First-principles data

| Formula | Symmetry | Theory | Result | measured |
|---|---|---|---|---|
| Ce3AlN | Pm-3m | GGA-PBEsol | net magnetization 0.3 μB per atom | - |
| SnV2O6 | C2/c | PET-OMAD-S (machine-learned potential) | volume 11 A^3/atom | - |
| Ga4AlAs5 | Imm2 | HSE | theoretical electronic band gap 1.6 eV | Al0.2Ga0.8As (alloy, F-43m): band gap = 1.76 eV (film, low temperature, -400 mV bias, photocurrent onset) |
| Rb4SiCN4 | C2/m | GGA-PBEsol | compression modulus 26 GPa | - |